NpO₄P (#14)
functional: r2SCAN+U
electrons per atom (filled shells, O 2p): 4.9
band centre from the valence band top (filled shells, O 2p): -5.23 eV

Ba₃In₃Pd (#12)
functional: DFT (r2SCAN)
electrons per atom (filled shells, In 5p): 2.6
band centre from the Fermi level (filled shells, In 5p): -1.45 eV